Simulation summary

The Br_{Si} defect in Si (charge state +1) was studied in PBEsol (remark: rough, as its electronic state depends on the k-points), where its Br-Si bond length (4 nearest Si atoms) equals 2.70 Å and its Br–Si stretching force constant for the 4 nearest Si neighbors equals 0.3 eV/Å².